First-principles data

Compound	Space group	experiment	Theory	Result
Sn3TeO4Br2	Amm2	-	HSE06	theoretical density 5.885 g/cm³; average nearest-neighbor distance ⟨dNN⟩ 2.346 Å; lattice parameter a 5.511 Å; unit cell dimension b 5.528 Å; c-axis lattice parameter 13.11 Å; average nearest-neighbor distance around Sn (CN = 4) 2.396 Å
KAg3ZrSeS3	R3m	-	r²SCAN	theoretical density 4.281 g/cm³; average nearest-neighbor distance ⟨dNN⟩ 2.570 Å; lattice parameter a 9.187 Å; c-axis lattice parameter 10.01 Å; average nearest-neighbor distance around Se (CN = 5) 2.800 Å; average nearest-neighbor distance around S (CN = 5) 2.666 Å
Ta2Pd18InGa3	I4/mmm	-	r²SCAN	theoretical density 11.94 g/cm³; average nearest-neighbor distance ⟨dNN⟩ 2.723 Å; lattice parameter a 5.547 Å; c-axis lattice parameter 23.51 Å; average nearest-neighbor distance around Ga (CN = 12) 2.773 Å; average nearest-neighbor distance around In (CN = 12) 2.814 Å
Hf3ZrFe4Cu2	P1	-	r²SCAN	theoretical density 10.73 g/cm³; average nearest-neighbor distance ⟨dNN⟩ 2.389 Å; lattice parameter a 4.905 Å; unit cell dimension b 5.038 Å; c-axis lattice parameter 7.298 Å; average nearest-neighbor distance around Zr (CN = 15) 2.963 Å
HfTiGa4Al6	I-42m	-	r²SCAN	theoretical density 5.356 g/cm³; average nearest-neighbor distance ⟨dNN⟩ 2.608 Å; lattice parameter a 5.629 Å; c-axis lattice parameter 13.05 Å; average nearest-neighbor distance around Hf (CN = 12) 2.831 Å; average nearest-neighbor distance around Ti (CN = 12) 2.810 Å
Lu2ZrTiO7	Imma	-	r²SCAN	theoretical density 7.473 g/cm³; average nearest-neighbor distance ⟨dNN⟩ 2.046 Å; lattice parameter a 7.224 Å; unit cell dimension b 7.232 Å; c-axis lattice parameter 10.22 Å; average nearest-neighbor distance around Ti (CN = 6) 1.955 Å
Cu2Fe2Co2Sn3Ge	Pmm2	-	PBEsol	theoretical density 9.050 g/cm³; average nearest-neighbor distance ⟨dNN⟩ 2.502 Å; lattice parameter a 3.899 Å; unit cell dimension b 5.171 Å; c-axis lattice parameter 7.149 Å; average nearest-neighbor distance around Ge (CN = 6) 2.451 Å
B4Si4Ge4AsP3	P-4	-	r²SCAN	theoretical density 3.929 g/cm³; average nearest-neighbor distance ⟨dNN⟩ 2.119 Å; lattice parameter a 5.076 Å; c-axis lattice parameter 10.07 Å; average nearest-neighbor distance around As (CN = 4) 2.373 Å; average nearest-neighbor distance around P (CN = 4) 2.347 Å
NaSr4Ta3O12	Im-3m	-	HSE06	theoretical density 6.864 g/cm³; average nearest-neighbor distance ⟨dNN⟩ 2.141 Å; lattice parameter a 8.124 Å; average nearest-neighbor distance around Sr (CN = 12) 2.874 Å
MgPb3S2SeTe	I4mm	-	r²SCAN	theoretical density 6.752 g/cm³; average nearest-neighbor distance ⟨dNN⟩ 2.778 Å; lattice parameter a 6.005 Å; c-axis lattice parameter 25.00 Å; average nearest-neighbor distance around Pb (CN = 6) 3.081 Å; average nearest-neighbor distance around Mg (CN = 6) 3.004 Å
GeSSe	P2_1/c	GeSSe (β): density = 3.6 g/cm³ (after shock compression)	HSE06+D3	theoretical density 3.662 g/cm³; average nearest-neighbor distance ⟨dNN⟩ 2.269 Å; lattice parameter a 6.833 Å; unit cell dimension b 8.016 Å; c-axis lattice parameter 6.366 Å; conventional-cell β 107.2 °
Ba6Mg6AsP5H6	P31m	-	HSE06	theoretical density 3.920 g/cm³; average nearest-neighbor distance ⟨dNN⟩ 2.258 Å; lattice parameter a 7.657 Å; c-axis lattice parameter 10.06 Å; average nearest-neighbor distance around As (CN = 3) 2.631 Å; average nearest-neighbor distance around P (CN = 3) 2.569 Å